First-principles data

CHCOH* dissociation to CCOH* + H* at the (10-11) surface of ruthenium by harmonic transition-state theory on r2SCAN+rVV10//rev-vdW-DF2 (remark: the same calculation in rev-vdW-DF2 missed its lab check on barriers) → lg(k_fwd/s⁻¹) at 200 °C 7.8, lg(k_fwd/s⁻¹) at 300 °C 8.8, lg(k_fwd/s⁻¹) at 400 °C 9.5, log10 kb (s⁻¹ per site, unit coverages) at 300 °C 5.2, log10 of the probability of reaction per surface impingement from the gas at 300 °C 0.0